Computed values

Task: estimate the r2SCAN+rVV10 result for a regular Si-O bond near the interface of HfO2/nitrided SiO2 on Si(001) (1.4 Å into the amorphous SiO2 from interface 2, the first interface of SiO2 with HfO2, total charge 0, reaction: Si-O + H2 → Si-H + H-O) (remark: one path at one site in one model; an end point may not be fully relaxed; not checked against measurements).
Answer: back-reaction barrier, E<sub>b</sub>,rev 0.52 eV

Q: What does RPBE//r2SCAN+rVV10 give for the etch step (*N)2(*NH)SiF + HCl(g) → (*N)(*NH)SiClF + *NH (HCl breaking the Si-N back bond (to *N)) on β-Si3N4(0001) with 6.0 F and 6.0 NH per nm² (1.50 nm² cell) (remark: r2SCAN+rVV10 missed its lab check on barriers; a higher saddle may lie on the way; the saddle covers only a later part of the step; the saddle covers only part of the step)?
A: The back-reaction barrier is 0.02 eV.

Q: What does HSE06-D3(BJ)//r2SCAN+rVV10 give for the etch step *OH + *OH → *O + H2O(g) (H2O forming from OH and a neighbouring OH; once the site has reacted with 2 HF) on bare β-Ga2O3(010) (1.37 nm² cell) (remark: not checked against measurements; a higher saddle may lie on the way; the initial surface may have a lower form; the product is barely a minimum; the saddle covers only a later part of the step; the saddle covers only part of the step; the surface is metastable, as it has a lower form)?
A: The reverse activation energy relative to the adsorbed products is 0.03 eV.

Q: What does r2SCAN+rVV10 give for the reaction GaCl3(g) → GaCl2* + Cl* (dissociative adsorption) at two neighbouring atoms of a step's edge (bare Si and bare Si) on otherwise H-covered Si(001)-(2×1) with SB steps (nonrebonded) (4.73 nm² supercell) (remark: this method missed its lab check on barriers; a barrierless path may exist; a higher saddle may lie on the way; a spin crossing wasn't calculated; the saddle covers only a later part of the step; the saddle covers only part of the step)?
A: The reverse barrier height E<sub>b</sub>,rev is 0.45 eV.

Q: What does DFT-r2SCAN give for Si_3≡Si• near SiO<sub>2</sub> on Si<sub>0.75</sub>Ge<sub>0.25</sub>(001) strained to the Si lattice (0.8 Å into the Si0.75Ge0.25 from interface 2, total charge +1, reaction: Si-H → H in one of that atom's back bonds) (remark: one path at one site in one model; the products have a lower arrangement; the same calculation in HSE06 missed its lab check)?
A: The back-reaction barrier, E<sub>b</sub>,rev is 0.24 eV.

Task: estimate the RPBE//r2SCAN+rVV10 result for the etch step (*O)3SiBr + H2O(g) → (*O)2SiBr(OH) + *OH (H2O breaking the Si-O back bond) on α-cristobalite SiO<sub>2</sub> cut along the (101) plane and hydroxylated to 4.9 Q³ Si–OH groups per nm² (cell area 1.63 nm²) (remark: r2SCAN+rVV10 missed its lab check on barriers; a lower path may exist).
Answer: back-reaction barrier 0.03 eV

Q: What does LC-ωPBE give for a Ge dangling bond (backed by two Ge and one O) near the interface of SiO2 on Ge(001) (0.6 Å into the Ge from interface 1, total charge 0, reaction: Ge• + NH3 → Ge-NH2 + H) (remark: one path at one site in one model; the bonds that change differ from those named; the released atom ends up bonded, not free; not checked against measurements)?
A: The back-reaction barrier, E<sub>b</sub>,rev is 0.45 eV.

Task: estimate the HSE06-D3(BJ)//r2SCAN+rVV10 result for the reaction O-H* + TaCl5 → O-TaCl4* + HCl (first ligand exchange) on hydroxylated hexagonal La2O3(0001), with 10.0 OH per nm² (1.20 nm² cell) (remark: r2SCAN+rVV10 missed its lab check on barriers; a higher saddle may lie on the way; the saddle covers only a later part of the step; the saddle covers only part of the step; the saddle may be that of another motion).
Answer: reverse activation energy from the adsorbed products 0.05 eV

Q: What does DFT-r2SCAN give for a near-interface Ge dangling bond with three Ge back-bonds at HfO<sub>2</sub>/Ge(001) (0.6 Å into the Ge from interface 1, the upper (001) face of Ge against HfO2, total charge 0, reaction: Ge-H → H in one of that atom's back bonds) (remark: one path at one site in one model; the bonds that change differ from those named; not checked against measurements)?
A: The back-reaction barrier, E<sub>b</sub>,rev is 0.12 eV.

Task: estimate the rev-vdW-DF2//r2SCAN+rVV10 result for the reaction NH2* + HCOOH → O2CH* + NH3 (surface group's replacement) on GaN(10-10), with one NH2 on each top Ga and one H on each top N (0.99 nm² cell) (remark: not checked against measurements; a barrierless path may exist; a higher saddle may lie on the way; the saddle covers only a later part of the step; the saddle covers only part of the step).
Answer: reverse activation energy relative to the adsorbed products 0.58 eV

Q: What does r2SCAN+rVV10 give for missing O atom near the interface of a HfO<sub>2</sub> film on Si(001) (1.1 Å into the amorphous HfO2 from interface 1, the upper (001) face of Si against HfO2, total charge 0, reaction: the O vacancy + H2 → 2 H on its cations) (remark: one path at one site in one model; the bonds that change differ from those named; more than one step, with one saddle converged; not checked against measurements)?
A: The back-reaction barrier, E<sub>b</sub>,rev is 1.02 eV.

Q: What does ωB97M-V//r2SCAN+rVV10 give for the etch step *TiCl2 + *O + HF(g) + H2O(g) → *TiCl2-F + *O-H + H2O(g), where F is shared with Ti (HF splitting its H-F bond over TiCl2 and O, with H2O as the proton's relay) on chlorinated rutile TiO<sub>2</sub>(110) surface with 2.6 terminal and 2.6 bridging Cl atoms per nm² (site with one Ti having initial d(Ti–O) = 1.83, 1.84, 1.96, 2.01 Å and d(Ti–Cl) = 2.47, 2.50 Å, cell area 1.15 nm²) (remark: not checked against measurements; a barrierless path may exist; a higher saddle may lie on the way; includes the strain of a crowded layer; other bonds change too; sensitive to the slab's thickness; the barrier may be largely the molecule's release from another site; the product isn't quite the equation's; the saddle covers only a later part of the step; the saddle covers only part of the step)?
A: The reverse activation energy from the adsorbed products is 0.33 eV.

Task: estimate the RPBE result for a dangling bond of O3≡Si• type near the Si(001)/SiO<sub>2</sub> interface (3.1 Å into the amorphous SiO2 from interface 1, total charge 0, reaction: Si• + H2O → Si-OH + H) (remark: one path at one site in one model; the bonds that change differ from those named; the released atom ends up bonded, not free; not checked against measurements).
Answer: back-reaction barrier, E<sub>b</sub>,rev 1.51 eV

Task: estimate the RPBE//r2SCAN+rVV10 result for the etch step *AlCl + Cl2(g) → *AlCl-Cl + Cl (on 1 Al), where Cl is shared with Al (Cl2 splitting its Cl-Cl bond; once the site has reacted with 1 Cl2) on bare AlN(10-10) (0.93 nm² cell) (remark: not checked against measurements; a higher saddle may lie on the way; a lower path may exist; a spin crossing wasn't calculated; the product is barely a minimum; the saddle covers only a later part of the step; the saddle covers only part of the step).
Answer: back-reaction barrier 0.02 eV

Task: estimate the DFT-r2SCAN result for an O vacancy near the nitrided SiO<sub>2</sub>/4H-SiC interface (polar faces) (0.6 Å into the amorphous SiO2 from interface 2, the C face, (000-1), of 4H-SiC against nitrided SiO2, total charge 0, reaction: Si-C + H2O → Si-OH + H-C) (remark: one path at one site in one model; an end point may not be fully relaxed; may include a change elsewhere in the stack; not checked against measurements).
Answer: back-reaction barrier, E<sub>b</sub>,rev 1.99 eV

Task: estimate the DFT-HSE06 result for an O vacancy near the SiO<sub>2</sub>/strained-Si<sub>0.5</sub>Ge<sub>0.5</sub>(001) interface, strain set by Si (5.7 Å into the amorphous SiO2 from interface 1, total charge +1, reaction: Si-H-Si → Si-Si + H on a nearby anion) (remark: one path at one site in one model; the products have a lower arrangement; not checked against measurements).
Answer: back-reaction barrier, E<sub>b</sub>,rev 1.52 eV and total-energy change from initial to final state 0.94 eV

Task: estimate the HISS result for an N vacancy near the Si<sub>3</sub>N<sub>4</sub>/Al<sub>0.25</sub>Ga<sub>0.75</sub>N interface, polar faces of Al<sub>0.25</sub>Ga<sub>0.75</sub>N (5.3 Å into the amorphous Si3N4 from interface 2, the N face, (000-1), of Al0.25Ga0.75N against Si3N4, total charge +2, reaction: H in the N vacancy → the vacancy + H on a nearby anion) (remark: one path at one site in one model; a route with other bond changes is lower; the products have a lower arrangement; not checked against measurements).
Answer: back-reaction barrier, E<sub>b</sub>,rev 1.48 eV

Task: estimate the RPBE//r2SCAN+rVV10 result for the etch step *ZnF2 + *O + HF(g) + HF(g) → *ZnF2-F + *O-H + HF(g), where F is shared with Zn and Zn (HF splitting its H-F bond over ZnF2 and O, with a second HF as the proton's relay) on fluorinated ZnO(0001) (wurtzite) with a bridging-F coverage of 5.6 nm⁻² (cell area 1.08 nm²) (remark: not checked against measurements; a barrierless path may exist; a higher saddle may lie on the way; other bonds change too; the polar slab has an unscreened field; the product isn't quite the equation's; the saddle covers only a later part of the step; the saddle covers only part of the step).
Answer: reverse activation energy relative to the adsorbed products 0.21 eV

Q: What does r2SCAN+rVV10 give for the ligand transfer Cl* + HCOOH → HCOO* + HCl, which hands HCOO to a top Hf atom (originally bonded to 4 O and 3 Cl) on Cl-covered monoclinic HfO<sub>2</sub>(-111), 9.2 Cl atoms/nm² (1.31 nm² supercell) (remark: this method missed its lab check on barriers; a far lower form of the product probably exists; a lower path may exist; includes the strain of a crowded layer)?
A: The reverse activation energy from the adsorbed products is 0.23 eV.

Task: estimate the r2SCAN+rVV10 result for the etch step *RuCl + *Cl → RuCl2(g) (the Ru is an adatom, and takes Cl from the terrace) on RuAl(110) with 4.0 Cl per nm² on its terrace (1.00 nm² supercell) (remark: not checked against measurements; its electronic state is in doubt; r2SCAN+rVV10's magnetism here may be an artefact; the product is barely a minimum).
Answer: reverse activation energy from the adsorbed products 0.00 eV

Task: estimate the r2SCAN+rVV10 result for the reaction SiH2(NHtBu)2 → SiH2(NHtBu)* + NHtBu* (dissociative adsorption) on bare α-Al2O3(0001) (cell area 1.37 nm²) (remark: this method missed its lab check on barriers; other bonds change too).
Answer: energy barrier in the reverse direction 1.02 eV